Computed values

| Compound | Space group | System | Method | Remark | Result |
|---|---|---|---|---|---|
| cubic OsAl | Pm3̄m | atomic site-swapping disorder, LRO parameter S = 0.00 (S = 1 ordered, S = 0 random), ferromagnetic starting moments, static lattice, direction-averaged, two-current model with spin channels in parallel | PBEsol + Kubo-Greenwood | not checked against measurements; run without spin, though such a defect may be magnetic; the lattice partly rebuilt itself on relaxing; a cell changed shape, which a film might not allow; relaxed without spin | residual resistivity ρ_0 193 μΩ cm |
| C₂H₂* → 2 CH* on mixed Al/Co-terminated CoAl(110) with 4.4 AlCl/nm² preadsorbed | - | periodic surface cell of 0.91 square nanometres | r²SCAN+rVV10//rev-vdW-DF2 | the same calculation in rev-vdW-DF2 missed its lab check on clean surfaces' barriers; the barrier may be too high, as the path starts above the reactants' lowest state; the slab's lower magnetic state isn't used | activation energy from the adsorbed reactant 1.83 eV; reverse reaction barrier with respect to separately adsorbed products 1.37 eV; TS energy shift, covered minus clean surface, gas-referenced 0.06 eV |
| amorphous oxide with a metal composition of In:Ga:Zn = 2:1:2 | - | Zn atom (bonded to 4 O; 3.40 Å from the defect) at an O vacancy (charge 0; the missing O was bonded to 2 In and 1 Ga; nearest metals In at 1.5 Å, In at 2.0 Å, Ga at 2.1 Å, Ga at 3.2 Å and Zn at 3.4 Å) | r2SCAN | not checked against measurements; a learned potential made the glass; with the core hole its sign may differ | initial-state Zn 1s core-level binding energy shift relative to the Zn average in the defect-free film -0.01 eV; ΔE_B(Zn 1s, initial state) with respect to the same site in the defect-free cell 0.31 eV |
| cubic gold | Fm3̄m | sodium diffusion by exchange with a vacancy, replacing gold, with a gold-site vacancy as its partner | r2SCAN | not checked against measurements | migration energy for three-dimensional diffusion 0.45 eV; highest saddle-point energy for solute jumps, relative to the most stable solute–vacancy pair 0.28 eV; binding energy of the solute–vacancy pair (positive values mean binding) 0.00 eV |
| H* transfer to an acac ligand of Pt(acac)2* giving Pt(acac)* + Hacac* on Pt(111) | - | Hacac: acetylacetone (enol), acac: acetylacetonate | RPBE//rev-vdW-DF2 | the saddle is only one stage's, and another may be higher; DFT didn't follow the whole path | activation energy relative to the separately adsorbed reactants 1.58 eV |
| polar orthorhombic hafnium dioxide | Pca2₁ | zirconium at the hafnium position complexed with a native oxygen interstitial, charge +1, spin 1/2, about C1 symmetry, nucleus: O with 1 O at 1.31 Å, 1 Zr at 2.16 Å and 2 Hf at 2.19 to 2.84 Å, part of the defect, 1.31 Å from the atom with the most spin | DD-PBE0 on HSE06 geometries | this charge is never the stable one; the electron may be partly the host's own | ¹⁷O isotropic hyperfine coupling constant -28.2 MHz; anisotropic ¹⁷O hyperfine coupling constant b (A∥ = a + 2b) -64.1 MHz; electric quadrupole interaction constant eQV_zz/h of O-17 -14.4 MHz; Voronoi spin population of the atom 0.352 electrons |
| amorphous oxide with a metal composition of In:Ga:Zn = 1:3:2 | - | O atom (neighbours Ga at 1.93 Å (which has 5 O), Ga at 1.99 Å (5 O), Ga at 2.03 Å (4 O), In at 2.28 Å (5 O); 2.35 Å from the defect) at an O vacancy (charge 0; the missing O was bonded to 1 In and 2 Ga; nearest metals Ga at 1.6 Å, Ga at 1.8 Å, In at 2.5 Å, Ga at 3.0 Å and Zn at 3.2 Å), broadening of 1 eV, energy axis shifted so the ZnO peak matches experiment | r²SCAN with half a core hole | such values missed their lab check; a learned potential made the glass | X-ray absorption onset E_onset at the O K edge (0.25 Mb criterion) 531.94 eV; O K-edge XAS centroid (528–548 eV) 539.27 eV; O K-edge XAS peak position (1st of 2 peaks) 534.5 eV; O K-edge absorption peak energy (2nd of 2 peaks) 543.5 eV |
| orthorhombic silicon carbodiimide nitride | Aea2 | rhenium at the carbon position | DD-RSH-CAM | spin-orbit coupling matters here, and is left out; less sure for a partly filled d or f shell; the carriers may be the host's own; a charge may not be stable | (+2/+3) CTL above the VBM 0.72 eV; (+2/+3) CTL below the CBM 6.73 eV; (−3/−1) CTL above the VBM 5.72 eV; (−3/−1) CTL below the CBM 1.74 eV |
| amorphous In-Ga-Zn oxide (In:Ga:Zn = 5:1:6) | - | In atom (with a share of the trapped electrons; neighbours O at 2.14, 2.27, 2.34 and 2.42 Å; nearest metal Zn at 2.84 Å; 1.57 Å from the defect) at an O vacancy with one H 2.5 Å away (charge -1; as H on metal; the missing O was bonded to 2 In and 2 Zn; the metals nearest to the vacant site are In at 1.6 Å, In at 1.9 Å, In at 2.5 Å, Zn at 2.5 Å and Zn at 2.8 Å) | LAK ΔSCF on r²SCAN geometries | not checked against measurements; a learned potential made the glass; it may ionize in a larger cell; metals trap two of the electrons, and in HSE06 such forms are almost never as stable as charge +1; includes a lasting rearrangement of the glass; without the cell's charged background, about 0.2 eV higher per unit of positive charge | In 3d core-level shift (CLS) from the mean In binding energy in the pristine film -0.02 eV |
| rupture of the Si–N linkage of Si(CH₃)₃-NHSiH₃ (a molecular model of SiCN) on attack by HF together with H₃PO₄ in water | - | direct reaction with 1 M pre-associated etchant without forming an adduct, 3 extra explicit solvent waters | LC-ωPBE-D3(BJ)/SMD//B3LYP-D4 | this method missed its lab check | ΔG of the reactant complex vs. separated reactants (25 °C) -1.9 kJ mol⁻¹; activation free energy with respect to the isolated reactants at 25 °C (Si–N scission with Si–F formation and H transfer) 32.6 kJ mol⁻¹; G_rel of the product complex (25 °C, reference: infinitely separated reactants) -47.2 kJ mol⁻¹ |
| cubic indium sesquioxide | - | selenium at the oxygen position, spin-polarized, total moment 0 μB at charge state +2 and 1 μB at charge state +1 | DD-r²SCAN | one charge is never the lowest (negative U); from an extrapolated curve; such values missed their lab check | relaxation energy in charge state +1, from the equilibrium geometry of charge state +2 1.60 eV; S (q = +1, from the q = +2 geometry) 67 |
| NiCp(NO) adsorbed on Ni-terminated δ-Ni2Si(100) (axes b < a < c) precovered with 22.9 Ni per nm² | - | periodic surface cell of 1.05 square nanometres | rev-vdW-DF2 | - | minimum Ni-Ni bond length between adsorbate and surface 2.40 Å; d(C_ads–Ni_surf), shortest 2.01 Å; d(N_ads–Ni_surf), shortest 1.82 Å; longest intra-adsorbate C-C bond length 1.47 Å; longest Ni-C bond length in the adsorbate 2.06 Å; Ni–N bond length in the adsorbate 1.86 Å |
| a Ga dangling bond (backed by three As) near the interface of Al2O3 on In0.5Ga0.5As(110) | - | 1.2 Å into the In0.5Ga0.5As from interface 1, the upper (110) face of In0.5Ga0.5As against Al2O3, total charge +1, reaction: Ga-H → bare Ga + H in a nearby bond | HSE06 | one path at one site in one model; the bonds that change differ from those named; not checked against measurements | transition-state energy relative to the neutral passivated site and a hole at the In₀.₅Ga₀.₅As valence-band maximum 1.10 eV; E_FS relative to neutral passivated site + hole at In₀.₅Ga₀.₅As VBM 0.81 eV |
| (101) surface of α-cristobalite SiO₂ with 4.9 Q³ silanols/nm² | - | band of the bend of CH bonded to two C and Ir (mixed with the skeletal bend at CH bonded to two C and Ir; the 2nd highest in wavenumber of 5 such; one mode per cell) at the reacting site after the step O-H* + Ir(MeCp)(chd) → O-Ir(chd)* + MeCpH (chd = 1,3-cyclohexadiene), slab model with a cell area of 1.6 nm² | PBEsol | such values missed their lab check in r2SCAN+rVV10; the product may have lower forms | harmonic wavenumber 999 cm⁻¹ |
| hydroxylated α-Al2O3(0001), with 15.3 bridging OH per nm² | - | intact adsorbed LaCp3, coverage 0.73 per nm² | r²SCAN on r²SCAN+rVV10 geometries | - | ΔE_vac relative to the adsorbate-free surface 0.69 eV |
| the reaction MoO(acac)* → Mo(acac)* + O* on Mo(110) | - | acac: acetylacetonate | optB88-vdW//rev-vdW-DF2 | the same calculation in rev-vdW-DF2 missed its lab check | activation energy from the adsorbed reactant 0.93 eV |